First-principles data

Ba2RuVO6 (P4/mmm), +1% uniaxial strain along [110]
functional: DFT-PBE
net spin moment: 0.15 μB/atom

Ti₂NbVO₈ (Cm)
functional: DFT-PBEsol
atomic volume: 12.2 Å³ per atom

Pb₂TeO₅ (C2/c)
functional: LAK
remark: doubtful: it includes the strain energy of another functional's geometry
E_form: -1.45 eV/atom

Al₂Ga₂P₃As (Pm), pressure: 2 GPa
functional: DFT-PBEsol
harmonic mean of the directional hole effective masses: 0.308 m_e

BaPbTi2O6 (Amm2)
functional: MACE-MPA-0+D3(BJ) (machine-learned potential)
atomic volume: 12.9 Å³ per atom

GaAlN2 (P3m1), -1% biaxial strain in the (0001) plane
functional: DFT-PBEsol
remark: without LO-TO splitting
highest phonon wavenumber at q = 0 (without LO–TO splitting): 709 cm⁻¹

ordered Hf₀.₈Zr₀.₂C (R-3m), (0001)-plane biaxial strain: -1.5%
functional: PET-OMAD-S (machine-learned potential)
atomic volume: 12.1 Å³ per atom

YSc3InN5 (R3m), +3.6% biaxial strain in the (0001) plane
functional: SevenNet-0 (machine-learned potential)
atomic volume: 12.9 Å³ per atom